Calculated properties

We ran a collision-limit estimate on ωB97M(2)//PBE0-D3(BJ) on the gas-phase reaction SnH3(OtBu) → SnH3 + OtBu (remark: not checked against measurements) and found that its upper limit of log10 k∞ (k∞ in s⁻¹) at 200 °C is -18.5, its upper limit of log10 k∞ (k∞ in s⁻¹) at 300 °C is -12.0 and its upper limit of log10 k∞ (k∞ in s⁻¹) at 400 °C is -7.5.

We ran a collision-limit estimate on ωB97M(2)//PBE0-D3(BJ) on the gas-phase reaction Os(CO)3 → Os(CO)2 + CO (remark: not checked against measurements; spin-orbit coupling is treated only roughly; a ground state's spin is unsure) and found that its upper limit of log10 k∞ (k∞ in s⁻¹) at 200 °C is -6.6, its upper limit of log10 k∞ (k∞ in s⁻¹) at 300 °C is -2.6 and its upper limit of log10 k∞ (k∞ in s⁻¹) at 400 °C is 0.3.